Calculated properties

BePH$_3$ in C2, No. 5 by r2SCAN+rVV10 → P 3p orbital occupancy per atom 3.5, barycentre of the filled part of the P 3p band referenced to the valence band edge E$_v$ -3.02 eV, H 1s orbital occupancy per atom 1.0, barycentre of the filled part of the H 1s band referenced to the valence band edge E$_v$ -4.72 eV
Sc$_3$Au$_4$Ga$_4$ in Immm, No. 71 by DFT (r2SCAN) → Ga 4p orbital occupancy per atom 2.6, E$_F$-referenced center of mass of the occupied Ga 4p partial DOS -3.32 eV
Na$_2$USiO$_6$ in I4$_1$/acd, No. 142 by DFT (r2SCAN) → U 6d orbital occupancy per atom 1.8, barycentre of the filled part of the U 6d band referenced to the valence band edge E$_v$ -3.47 eV, U 5f orbital occupancy per atom 2.5, barycentre of the filled part of the U 5f band referenced to the valence band edge E$_v$ -1.96 eV, Si 3p orbital occupancy per atom 0.9, barycentre of the filled part of the Si 3p band referenced to the valence band edge E$_v$ -3.82 eV
Tl$_2$CrF$_5$ in P4/mmm, No. 123 by r2SCAN+U → F 2p orbital occupancy per atom 5.6, barycentre of the filled part of the F 2p band referenced to the valence band edge E$_v$ -3.73 eV
Rh$_3$IrIn$_4$ in P4/mmm, No. 123 by DFT (r2SCAN) → In 5p orbital occupancy per atom 2.0, E$_F$-referenced center of mass of the occupied In 5p partial DOS -4.30 eV
Pd$_8$Au in I4/mmm, No. 139 by DFT (r2SCAN) → Pd 4d orbital occupancy per atom 9.3, E$_F$-referenced center of mass of the occupied Pd 4d partial DOS -2.44 eV, Au 5d orbital occupancy per atom 9.7, E$_F$-referenced center of mass of the occupied Au 5d partial DOS -4.11 eV
Ni$_5$Pt$_2$Ga$_2$ in C2/m, No. 12 by DFT (r2SCAN) → Ni 3d orbital occupancy per atom 8.8, E$_F$-referenced center of mass of the occupied Ni 3d partial DOS -1.89 eV, Pt 5d orbital occupancy per atom 9.0, E$_F$-referenced center of mass of the occupied Pt 5d partial DOS -3.88 eV, Ga 4s orbital occupancy per atom 1.2, E$_F$-referenced center of mass of the occupied Ga 4s partial DOS -7.73 eV
C$_6$H$_8$N$_{10}$O$_{10}$ in P-1, No. 2 by r2SCAN+rVV10 → N 2p orbital occupancy per atom 2.9, barycentre of the filled part of the N 2p band referenced to the valence band edge E$_v$ -5.88 eV
Eu(SO4)Cl in P21/c by DFT (r2SCAN) → Cl 3p orbital occupancy per atom 5.4, E$_F$-referenced center of mass of the occupied Cl 3p partial DOS -1.54 eV, O 2p orbital occupancy per atom 4.8, E$_F$-referenced center of mass of the occupied O 2p partial DOS -3.42 eV
Fr$_2$LiCeBr$_6$ in Fm-3m, No. 225 by r2SCAN+U → Ce 5d orbital occupancy per atom 1.7, Ce 4f orbital occupancy per atom 1.2, barycentre of the filled part of the Ce 4f band referenced to the valence band edge E$_v$ -0.16 eV, Br 4p orbital occupancy per atom 5.6, barycentre of the filled part of the Br 4p band referenced to the valence band edge E$_v$ -2.31 eV
Fe2HoGe2 in I4/mmm, no. 139 by DFT (r2SCAN) → Ge 4p orbital occupancy per atom 3.2, E$_F$-referenced center of mass of the occupied Ge 4p partial DOS -3.48 eV
CsBi(CO$_3$)$_2$ in C2/c, No. 15 by DFT (r2SCAN) → Cs 5p orbital occupancy per atom 6.0, barycentre of the filled part of the Cs 5p band referenced to the valence band edge E$_v$ -6.02 eV, Bi 6s orbital occupancy per atom 1.9, barycentre of the filled part of the Bi 6s band referenced to the valence band edge E$_v$ -8.18 eV, Bi 6p orbital occupancy per atom 1.2, barycentre of the filled part of the Bi 6p band referenced to the valence band edge E$_v$ -4.14 eV